Computed values

gas-phase reaction CH3CH(CH3)CHC(CH3)CH3 → Hdmpd + H2, Hdmpd: 2,4-dimethyl-1,3-pentadiene; optB88-vdW//PBE0-D3(BJ) (remark: not checked against measurements); reaction enthalpy at 298 K 97.8 kJ/mol